We ran PBEsol on HSE06 geometries on Mo on Ga's site in wurtzite GaN in P63mc (charge +1, spin 1, about C3v symmetry, nucleus: Ga with 4 N at 1.93 to 1.99 Å, 3.17 Å from the atom with the most spin, mean of 3 alike) (remark: the isotropic part lacks core polarization) and found that its isotropic ⁶⁹Ga hyperfine coupling a is 63.4 MHz and its axial ⁶⁹Ga hyperfine coupling b (A∥ = a + 2b) is 2.81 MHz. We ran DD-PBE0 on HSE06 geometries on Sn on the As site (SnAs) in ZB GaAs (charge 0, spin 1/2, about C1 symmetry, nucleus: Ga with 3 As at 2.43 to 2.45 Å and 1 Sn at 2.65 Å, 2.65 Å from the atom with the most spin) (remark: probably depends on the cell's size; sensitive to the k-mesh; the isotropic part lacks core polarization) and found that its isotropic ⁶⁹Ga hyperfine coupling a is 54.4 MHz and its axial ⁶⁹Ga hyperfine coupling b (A∥ = a + 2b) is 34.8 MHz. When Li on the Ga site (LiGa) in monoclinic Ga₂O₃ (charge +1, spin 3/2, on the Ga site with 4 O at a mean 1.84 Å, about Cs symmetry, nucleus: Ga with 4 O at 1.83 to 1.86 Å, 5.33 Å from the atom with the most spin) is calculated with DD-PBE0 on HSE06 geometries (remark: the ground state is unsure; the isotropic part lacks core polarization), the isotropic ⁶⁹Ga hyperfine coupling a is -12.2 MHz and the axial ⁶⁹Ga hyperfine coupling b (A∥ = a + 2b) is 0.30 MHz.